{"compound": "the reaction WO2I* → WOI* + O* on W(110)", "method": "harmonic transition-state theory on r²SCAN+rVV10//rev-vdW-DF2", "remark": "the same calculation in rev-vdW-DF2 missed its lab check on barriers; the saddle has no imaginary mode on a rigid slab", "log10 of the forward rate constant in s⁻¹ (200 °C)": 8.7, "log10 of the forward rate constant in s⁻¹ (300 °C)": 9.3, "log10 of the forward rate constant in s⁻¹ (400 °C)": 9.8, "log10 of the backward rate constant in s⁻¹ (300 °C, per site at unit coverages)": -0.2}
{"compound": "reaction HMe-amd* → Me-amd* + H* on Sc/Si-terminated ScSi(010) (axes c < a < b)", "system": "HMe-amd: N,N'-dimethylacetamidine, Me-amd: N,N'-dimethylacetamidinate", "method": "harmonic transition-state theory on optB88-vdW//rev-vdW-DF2", "remark": "the same calculation in rev-vdW-DF2 missed its lab check on barriers; the program warned about an electronic state", "log10 of the forward rate constant in s⁻¹ (200 °C)": 10.4, "log10 of the forward rate constant in s⁻¹ (300 °C)": 11.0, "log10 of the forward rate constant in s⁻¹ (400 °C)": 11.5, "log10 of the backward rate constant in s⁻¹ (300 °C, per site at unit coverages)": -2.3, "log10 of the reaction probability per collision from the gas (300 °C)": 0.0}
{"compound": "the reaction CCHCHCC* → CHCHCC* + C* on Al/Ir-terminated IrAl(110)", "method": "harmonic transition-state theory on RPBE//rev-vdW-DF2", "remark": "the barrier may be too low, as DFT didn't follow the whole path", "log10 of the forward rate constant in s⁻¹ (200 °C)": -5.4, "log10 of the forward rate constant in s⁻¹ (300 °C)": -2.2, "log10 of the forward rate constant in s⁻¹ (400 °C)": 0.2, "log10 of the backward rate constant in s⁻¹ (300 °C, per site at unit coverages)": 7.0}
{"compound": "surface reaction Ti(CH₃CH(CH₂)CH₃)F₃(ads) + H(ads) → TiF₃(ads) + CH₃CH(CH₃)CH₃(ads) on aluminum-terminated Al₃Ti(110)", "method": "harmonic transition-state theory on optB88-vdW//rev-vdW-DF2", "remark": "the same calculation in rev-vdW-DF2 missed its lab check on barriers", "log10 of the forward rate constant in s⁻¹ (200 °C, per site at unit coverages)": 5.4, "log10 of the forward rate constant in s⁻¹ (300 °C, per site at unit coverages)": 6.8, "log10 of the forward rate constant in s⁻¹ (400 °C, per site at unit coverages)": 7.8, "log10 of the backward rate constant in s⁻¹ (300 °C, per site at unit coverages)": 5.9}
{"compound": "reaction Mo(N(CH3)2)2* + H* → Mo(N(CH3)2)* + HN(CH3)2* on Mo(111)", "method": "harmonic transition-state theory on rev-vdW-DF2", "remark": "this method missed its lab check on barriers; a lower minimum lies just before the saddle", "log10 of the forward rate constant in s⁻¹ (200 °C, per site at unit coverages)": -1.2, "log10 of the forward rate constant in s⁻¹ (300 °C, per site at unit coverages)": 1.5, "log10 of the forward rate constant in s⁻¹ (400 °C, per site at unit coverages)": 3.4}
{"compound": "surface decomposition of MoO₂Br₂* to MoOBr₂* + O* on the Si termination of tetragonal-phase MoSi₂(112)", "method": "harmonic transition-state theory on rev-vdW-DF2", "remark": "this method missed its lab check on barriers", "log10 of the forward rate constant in s⁻¹ (200 °C)": 9.8, "log10 of the forward rate constant in s⁻¹ (300 °C)": 10.3, "log10 of the forward rate constant in s⁻¹ (400 °C)": 10.7, "log10 of the backward rate constant in s⁻¹ (300 °C, per site at unit coverages)": 5.5, "log10 of the reaction probability per collision from the gas (300 °C)": 0.0}
{"compound": "the reaction cyclo[C(CH2CH3)(SiH)CHCHCHCH]* → cyclo[C(CH2CH3)(Si)CHCHCHCH]* + H* on Ni/Si-terminated NiSi(111)", "method": "harmonic transition-state theory on optB88-vdW//rev-vdW-DF2", "remark": "the same calculation in rev-vdW-DF2 missed its lab check on barriers; the surface itself rearranges", "log10 of the forward rate constant in s⁻¹ (200 °C)": 7.3, "log10 of the forward rate constant in s⁻¹ (300 °C)": 8.3, "log10 of the forward rate constant in s⁻¹ (400 °C)": 9.1}
{"compound": "adsorbed-state dissociation Al(N(CH₃)₂)F₂* → AlF₂* + N(CH₃)₂* on NiAl(110) terminated by both Al and Ni", "method": "harmonic transition-state theory on RPBE//rev-vdW-DF2", "log10 of the forward rate constant in s⁻¹ (200 °C)": 4.6, "log10 of the forward rate constant in s⁻¹ (300 °C)": 6.2, "log10 of the forward rate constant in s⁻¹ (400 °C)": 7.3, "log10 of the backward rate constant in s⁻¹ (300 °C, per site at unit coverages)": 12.3, "log10 of the reaction probability per collision from the gas (300 °C)": -2.8}
{"compound": "reaction SiCH3* → CH3* + Si* on Si-terminated C54-TiSi2(111)", "method": "harmonic transition-state theory on RPBE//rev-vdW-DF2", "remark": "the surface itself rearranges", "log10 of the forward rate constant in s⁻¹ (200 °C)": -0.7, "log10 of the forward rate constant in s⁻¹ (300 °C)": 1.6, "log10 of the forward rate constant in s⁻¹ (400 °C)": 3.2, "log10 of the backward rate constant in s⁻¹ (300 °C, per site at unit coverages)": 5.1}
{"compound": "reaction cyclo[C(CH2CH3)CH2CH2CHCH]* → EtCpH* + H* on Ni-terminated δ-Ni2Si(100) (axes b < a < c)", "system": "EtCpH: 1-ethylcyclopentadiene", "method": "harmonic transition-state theory on RPBE//rev-vdW-DF2", "log10 of the forward rate constant in s⁻¹ (200 °C)": 10.5, "log10 of the forward rate constant in s⁻¹ (300 °C)": 10.8, "log10 of the forward rate constant in s⁻¹ (400 °C)": 11.1, "log10 of the backward rate constant in s⁻¹ (300 °C, per site at unit coverages)": 8.5}
{"compound": "SiClN(C(CH₃)(NCH₃))(CH₃)* → Me-amd* + SiCl* on Si-terminated IrSi(011) (b < a < c)", "system": "Me-amd: N,N'-dimethylacetamidinate", "method": "harmonic transition-state theory on optB88-vdW//rev-vdW-DF2", "remark": "the same calculation in rev-vdW-DF2 missed its lab check on barriers", "log10 of the forward rate constant in s⁻¹ (200 °C)": 2.2, "log10 of the forward rate constant in s⁻¹ (300 °C)": 4.0, "log10 of the forward rate constant in s⁻¹ (400 °C)": 5.3, "log10 of the backward rate constant in s⁻¹ (300 °C, per site at unit coverages)": 8.4}
{"compound": "surface decomposition of AlClI₂* to AlI₂* + Cl* on the Al termination of θ-CuAl₂(001)", "method": "harmonic transition-state theory on optB88-vdW//rev-vdW-DF2", "remark": "the same calculation in rev-vdW-DF2 missed its lab check on barriers", "log10 of the forward rate constant in s⁻¹ (200 °C)": 9.1, "log10 of the forward rate constant in s⁻¹ (300 °C)": 9.7, "log10 of the forward rate constant in s⁻¹ (400 °C)": 10.1, "log10 of the backward rate constant in s⁻¹ (300 °C, per site at unit coverages)": 9.0, "log10 of the reaction probability per collision from the gas (300 °C)": 0.0}
{"compound": "the reaction CCN* → CN* + C* on Si-terminated MnP-type RhSi(011) (axes b < a < c)", "method": "harmonic transition-state theory on RPBE//rev-vdW-DF2", "log10 of the forward rate constant in s⁻¹ (200 °C)": -7.1, "log10 of the forward rate constant in s⁻¹ (300 °C)": -3.6, "log10 of the forward rate constant in s⁻¹ (400 °C)": -1.2, "log10 of the backward rate constant in s⁻¹ (300 °C, per site at unit coverages)": -2.6}
{"compound": "reaction Ti(N(CH3)2)2* + H* → Ti(N(CH3)2)* + HN(CH3)2* on Si-terminated TiSi(210) (axes b < c < a)", "method": "harmonic transition-state theory on optB88-vdW//rev-vdW-DF2", "remark": "the same calculation in rev-vdW-DF2 missed its lab check on barriers; a lower minimum lies just before the saddle; only an estimate, as no saddle converged", "log10 of the forward rate constant in s⁻¹ (200 °C, per site at unit coverages)": -2.5, "log10 of the forward rate constant in s⁻¹ (300 °C, per site at unit coverages)": 0.2, "log10 of the forward rate constant in s⁻¹ (400 °C, per site at unit coverages)": 2.2}
{"compound": "reaction RhCp(CO)2* + O* → Rh(CO)2* + cyclo[CH(O)CHCHCHCH]* on Rh(111) precovered with 10.2 O per nm²", "system": "cell cross-section 1.57 nm^2", "method": "harmonic transition-state theory on r²SCAN+rVV10//rev-vdW-DF2", "remark": "the same calculation in rev-vdW-DF2 missed its lab check on clean surfaces' barriers; the barrier may be far too high, as the path may not begin at the reactant's lowest pose; the layer rearranges into a higher form than its reference, and a lower one may exist; the barrier may be too low, as DFT didn't follow the whole path; only an estimate, as no saddle converged; the slab's lower magnetic state isn't used; may be too fast, as any rise to the separated fragments isn't counted", "log10 of the forward rate constant in s⁻¹ (200 °C, per site at unit coverages)": -22.3, "log10 of the forward rate constant in s⁻¹ (300 °C, per site at unit coverages)": -15.9, "log10 of the forward rate constant in s⁻¹ (400 °C, per site at unit coverages)": -11.4}
{"compound": "the reaction W((CH3)3CN)2(N(CH3)2)* → W((CH3)3CN)2* + N(CH3)2* on Si-terminated tetragonal WSi2(112)", "method": "harmonic transition-state theory on optB88-vdW//rev-vdW-DF2", "remark": "the same calculation in rev-vdW-DF2 missed its lab check on barriers; the barrier may be too low, as DFT didn't follow the whole path", "log10 of the forward rate constant in s⁻¹ (200 °C)": 10.8, "log10 of the forward rate constant in s⁻¹ (300 °C)": 11.3, "log10 of the forward rate constant in s⁻¹ (400 °C)": 11.7, "log10 of the backward rate constant in s⁻¹ (300 °C, per site at unit coverages)": 3.2}
{"compound": "reaction Ti(CH3)CpCl2* + H* → TiCpCl2* + CH4* on Al-terminated γ-TiAl(110)", "method": "harmonic transition-state theory on r²SCAN+rVV10//rev-vdW-DF2", "remark": "the same calculation in rev-vdW-DF2 missed its lab check on barriers; the barrier may be far too high, as the path may not begin at the reactant's lowest pose; the slab's lower magnetic state isn't used", "log10 of the forward rate constant in s⁻¹ (200 °C, per site at unit coverages)": -4.2, "log10 of the forward rate constant in s⁻¹ (300 °C, per site at unit coverages)": -1.1, "log10 of the forward rate constant in s⁻¹ (400 °C, per site at unit coverages)": 1.1}
{"compound": "reaction Co(NO)* → Co* + NO* on Si-terminated CoSi2(111) precovered with 2.7 Co per nm²", "system": "cell cross-section 1.12 nm^2", "method": "harmonic transition-state theory on r²SCAN+rVV10//rev-vdW-DF2", "remark": "the same calculation in rev-vdW-DF2 missed its lab check on clean surfaces' barriers; may include the slab's own magnetism; the program warned about an electronic state", "log10 of the forward rate constant in s⁻¹ (200 °C)": -4.6, "log10 of the forward rate constant in s⁻¹ (300 °C)": -1.6, "log10 of the forward rate constant in s⁻¹ (400 °C)": 0.6, "log10 of the backward rate constant in s⁻¹ (300 °C, per site at unit coverages)": -1.8}
{"compound": "reaction Ru(chd)(CO)3* → Ru(CO)3* + chd* on Ru(0001) precovered with 3.8 NH per nm²", "system": "1.59 nm² cell, chd: 1,3-cyclohexadiene", "method": "harmonic transition-state theory on optB88-vdW//rev-vdW-DF2", "remark": "the same calculation in rev-vdW-DF2 missed its lab check on clean surfaces' barriers; the barrier may be too high, as the path starts above the reactants' lowest state; only an estimate, as no saddle converged; may be too fast, as any rise to the separated fragments isn't counted", "log10 of the forward rate constant in s⁻¹ (200 °C)": -9.2, "log10 of the forward rate constant in s⁻¹ (300 °C)": -5.0, "log10 of the forward rate constant in s⁻¹ (400 °C)": -2.1, "log10 of the reaction probability per collision from the gas (300 °C, if the layer doesn't block it)": -0.1}
{"compound": "C₂H₅(a) → CH₃(a) + CH₂(a), Ti₅Si₃(0001), Si/Ti termination", "method": "harmonic transition-state theory on r²SCAN+rVV10//rev-vdW-DF2", "remark": "the same calculation in rev-vdW-DF2 missed its lab check on barriers; run without spin, with rev-vdW-DF2's change with spin added; the program warned about an electronic state", "log10 of the forward rate constant in s⁻¹ (200 °C)": 1.4, "log10 of the forward rate constant in s⁻¹ (300 °C)": 3.6, "log10 of the forward rate constant in s⁻¹ (400 °C)": 5.2, "log10 of the backward rate constant in s⁻¹ (300 °C, per site at unit coverages)": -3.6}
{"compound": "reaction Si2* → 2 Si* on Si-terminated NbSi2(10-12)", "method": "harmonic transition-state theory on optB88-vdW//rev-vdW-DF2", "remark": "the same calculation in rev-vdW-DF2 missed its lab check on barriers; the saddle has no imaginary mode on a rigid slab", "log10 of the forward rate constant in s⁻¹ (200 °C)": 6.6, "log10 of the forward rate constant in s⁻¹ (300 °C)": 7.7, "log10 of the forward rate constant in s⁻¹ (400 °C)": 8.5, "log10 of the backward rate constant in s⁻¹ (300 °C, per site at unit coverages)": 10.5}
{"compound": "SiCl loss from the ring (cyclo[CH(SiCl)CHCHCHCH]* → (Cp)* + SiCl*) on the Si-terminated (011) face of PtSi with axes b < a < c", "method": "harmonic transition-state theory on rev-vdW-DF2", "remark": "this method missed its lab check on barriers", "log10 of the forward rate constant in s⁻¹ (200 °C)": 6.3, "log10 of the forward rate constant in s⁻¹ (300 °C)": 7.6, "log10 of the forward rate constant in s⁻¹ (400 °C)": 8.6, "log10 of the backward rate constant in s⁻¹ (300 °C, per site at unit coverages)": 10.1}
{"compound": "COOH* → CO₂* + H* on Ru/Si-terminated RuSi(110) with the CsCl structure", "method": "harmonic transition-state theory on rev-vdW-DF2", "remark": "this method missed its lab check on barriers", "log10 of the forward rate constant in s⁻¹ (200 °C)": 3.7, "log10 of the forward rate constant in s⁻¹ (300 °C)": 5.3, "log10 of the forward rate constant in s⁻¹ (400 °C)": 6.5, "log10 of the backward rate constant in s⁻¹ (300 °C, per site at unit coverages)": 2.3}
{"compound": "the reaction CoHCl* + H* → CoCl* + H2* on Al/Co-terminated CoAl(110)", "method": "harmonic transition-state theory on r²SCAN+rVV10//rev-vdW-DF2", "remark": "the same calculation in rev-vdW-DF2 missed its lab check on barriers; the energy of spin polarization is rev-vdW-DF2's; the program warned about an electronic state; may be too high, as its change with spin is borrowed; only an estimate, as no saddle converged; the slab's lower magnetic state isn't used", "log10 of the forward rate constant in s⁻¹ (200 °C, per site at unit coverages)": 1.4, "log10 of the forward rate constant in s⁻¹ (300 °C, per site at unit coverages)": 3.4, "log10 of the forward rate constant in s⁻¹ (400 °C, per site at unit coverages)": 4.8, "log10 of the backward rate constant in s⁻¹ (300 °C, per site at unit coverages)": 12.0}